First-principles data

r2SCAN molecular dynamics predicts that the recoil ejection of SiBr from the surface of p(2×2)-reconstructed Si(100) slab (initially adsorbate-free, tilted dimers) with Br added at a surface density of 3.4 nm⁻² (17.28 eV of recoil energy imparted along the outward normal to the entire SiBr moiety, attached via 3 Si–Si bonds with its Si lying 2.08 Å beneath the topmost atom, 1.18 nm² simulation cell, 0 K, single run) has a rise of the SiBr (at 9.41 fs) of 0.52 Å, a rise of the SiBr (at 19.28 fs) of 1.03 Å, a rise of the SiBr (at 29.45 fs) of 1.53 Å, a rise of the SiBr (at 40.01 fs) of 2.01 Å, a rise of the SiBr (at 52.92 fs) of 2.56 Å and a rise of the SiBr (at 64.63 fs) of 3.04 Å.